DFT results

NiGe (P213) | DFT-r2SCAN | energy of formation: -0.1 eV/atom
Ba1 S2 (Immm, orthorhombic), (010) plane strained biaxially by +3.6% | DD-PBE0 | calculated smallest direct gap: 2.886 eV
C1 In1 Mo1 Ti1 (P6_3mc, hexagonal) | LAK | energy of formation: -0.4 eV/atom
S1 Zr2 (P-3m1, trigonal) | PET-OMAD-S (machine-learned potential) (remark: without LO-TO splitting) | top optical phonon: 370 cm-1